When SrPb(TeO3)2 [Pm, No. 6] is calculated with rev-vdW-DF2, the formation enthalpy is -1.62 eV per atom. We ran r2SCAN meta-GGA on Na3Ir(NO2)6 [R-3m, No. 166] and found that its formation enthalpy is -0.75 eV per atom. When intermetallic NaPtIn [P-62m, No. 189] is calculated with DFT (PBE), the formation enthalpy is -0.35 eV per atom. We ran r2SCAN+rVV10 on calcium palladium arsenide (CaPdAs2) [Cmcm, No. 63] and found that its formation enthalpy is -0.83 eV per atom.